Calculated properties

## rhombohedral FeIr (R-3m, no. 166)
DFT (PBEsol) results
highest spin polarisation of the phonon-limited conductivity along any direction: 0.00 %
abs(mean current spin polarization), e–ph scattering only: 0.00 %
electron-phonon resistivity at 300 K along the direction of highest conductivity: 9.19 μΩ·cm

## rhombohedral Sc2Fe3Al (R-3m, no. 166)
DFT (PBEsol) results
highest spin polarisation of the phonon-limited conductivity along any direction: 0.00 %
abs(mean current spin polarization), e–ph scattering only: 0.00 %
electron-phonon resistivity at 300 K along the direction of highest conductivity: 49.64 μΩ·cm

## cubic GdZn2 (Fd-3m, no. 227)
DFT (PBEsol) results
highest spin polarisation of the phonon-limited conductivity along any direction: 0.00 %
abs(mean current spin polarization), e–ph scattering only: 0.00 %
electron-phonon resistivity at 300 K along the direction of highest conductivity: 46.52 μΩ·cm

## monoclinic Mn2Ga2Ge (C2/m, no. 12)
DFT (PBEsol) results
highest spin polarisation of the phonon-limited conductivity along any direction: 0.00 %
abs(mean current spin polarization), e–ph scattering only: 0.00 %
electron-phonon resistivity at 300 K along the direction of highest conductivity: 33.35 μΩ·cm

## ScIn (P4/mmm)
DFT (PBEsol) results
highest spin polarisation of the phonon-limited conductivity along any direction: 0.00 %
abs(mean current spin polarization), e–ph scattering only: 0.00 %
electron-phonon resistivity at 300 K along the direction of highest conductivity: 21.54 μΩ·cm

## orthorhombic Fe3B4 (Immm, no. 71)
DFT (PBEsol) results
highest spin polarisation of the phonon-limited conductivity along any direction: 0.00 %
abs(mean current spin polarization), e–ph scattering only: 0.00 %
electron-phonon resistivity at 300 K along the direction of highest conductivity: 22.63 μΩ·cm

## CeFe4Al8 (I4/mmm)
DFT (PBEsol) results
highest spin polarisation of the phonon-limited conductivity along any direction: 22 %
abs(mean current spin polarization), e–ph scattering only: 0.00 %
electron-phonon resistivity at 300 K along the direction of highest conductivity: 30.98 μΩ·cm

## L12 FePt3 (Pm-3m)
DFT (PBEsol) results
highest spin polarisation of the phonon-limited conductivity along any direction: 0.00 %
abs(mean current spin polarization), e–ph scattering only: 0.00 %
electron-phonon resistivity at 300 K along the direction of highest conductivity: 19.45 μΩ·cm

## MnAu (P4/mmm)
DFT (PBEsol) results
highest spin polarisation of the phonon-limited conductivity along any direction: 0.00 %
abs(mean current spin polarization), e–ph scattering only: 0.00 %
electron-phonon resistivity at 300 K along the direction of highest conductivity: 18.68 μΩ·cm